DFT results

## hexagonal zirconium (Zr) (P6_3/mmc, #194), in shear on (0001) along [1-100], other stresses relaxed
r2SCAN results
strain normal to the plane (at 1.4% shear strain): 0.0 %
strain normal to the plane (at 3.5% shear strain): 0.0 %
strain normal to the plane (at 7% shear strain): 0.1 %
strain normal to the plane (at 10.5% shear strain): 0.2 %
strain normal to the plane (at 14% shear strain): 0.3 %
strain normal to the plane (at 15.8% shear strain): 0.4 %

## cubic ruthenium (Ru) (Fm-3m, #225), in shear on (111) along [1-10], other stresses relaxed
r2SCAN results
strain normal to the plane (at 1.4% shear strain): 0.0 %
strain normal to the plane (at 3.5% shear strain): 0.1 %
strain normal to the plane (at 7% shear strain): 0.2 %

## indium phosphide (InP) (F-43m, #216), periodically ordered alloy containing 1 Si_P per 8 P lattice sites, neutral In8P7Si cell of symmetry F-43m, in shear on (111) along [11-2], other stresses relaxed
r2SCAN results
strain normal to the plane (at 1.4% shear strain): 0.0 %
strain normal to the plane (at 3.5% shear strain): -0.1 %
strain normal to the plane (at 7% shear strain): -0.2 %
strain normal to the plane (at 10.5% shear strain): -0.3 %
strain normal to the plane (at 14% shear strain): -0.4 %
strain normal to the plane (at 17.5% shear strain): -0.6 %

## ZrO2 (P21/c), baddeleyite structure, axes a < b < c, β = 99°, in shear on (110) along [001], other stresses relaxed
r2SCAN results
strain normal to the plane (at 1.4% shear strain): 0.0 %
strain normal to the plane (at 3.5% shear strain): 0.1 %
strain normal to the plane (at 7% shear strain): 0.2 %
strain normal to the plane (at 8.8% shear strain): 0.2 %
strain normal to the plane (at 10.5% shear strain): 0.3 %
strain normal to the plane (at 12.2% shear strain): 0.4 %

## cubic boron phosphide (BP) (F-43m, #216), in shear on (111) along [1-10], other stresses relaxed
r2SCAN results
strain normal to the plane (at 1.4% shear strain): 0.0 %
strain normal to the plane (at 3.5% shear strain): 0.1 %
strain normal to the plane (at 7% shear strain): 0.2 %
strain normal to the plane (at 10.5% shear strain): 0.4 %
strain normal to the plane (at 14% shear strain): 0.7 %
strain normal to the plane (at 17.5% shear strain): 0.9 %